First-principles data

substitution of Si by Co at the coherent interface formed by C54 TiSi2(001) and the O-terminated (0001) surface of α-quartz SiO2, substituting on the most compressed Si site, one solute atom per 0.59 nm², matched at 1:1 surface cells, rotated by 0.1°, SiO2 strained by -2.9% and -3.4%, with a the shortest axis and c the longest / r2SCAN (remark: not checked against measurements; an idealized interface, with no sites tried inside the SiO2) / E_seg relative to a substitutional site in bulk TiSi2 (negative if bound) -1.30 eV
C (Fd-3m), Co on C's site, net spin 1 μB at charge 0 and 2 μB at charge -1 / DD-r2SCAN / mass-weighted structural difference ΔQ = (Σ m_i ΔR_i²)^½ between charge states 0 and -1 0.85 amu^½ Å / maximum ionic displacement between the 0 and -1 charge states 0.09 Å
H-covered Ge(110) with one adatom bound to each topmost Ge, etch step (*Ge)(*GeH)2GeH + H2(g) → (*GeH)2GeH2 + *GeH (H2 breaking the Ge-Ge back bond), cell area 1.36 nm² / HSE06-D3(BJ)//r2SCAN+rVV10 (remark: r2SCAN+rVV10 missed its lab check on barriers) / energy barrier from the adsorbed reactants to the transition state 2.55 eV / ΔE_TS vs. isolated reactants 2.50 eV / reverse barrier 1.87 eV
amorphous In-Zn oxide (In:Zn = 1:2), Zn atom (neighbours O at 1.94, 2.02, 2.03, 2.06 and 2.29 Å; nearest metal Zn at 2.97 Å; 2.92 Å from the defect) at interstitial H (charge +1; as a hydroxyl; nearest metals Zn at 2.3 Å, Zn at 2.5 Å, In at 2.7 Å, In at 2.7 Å and In at 2.7 Å) / HSE06 ΔSCF on r2SCAN geometries (remark: not checked against measurements; a learned potential made the glass; without the cell's charged background, about 0.2 eV higher per unit of positive charge) / core-electron binding energy shift ΔCEBE of Zn 2p from the Zn mean in the defect-free film -0.07 eV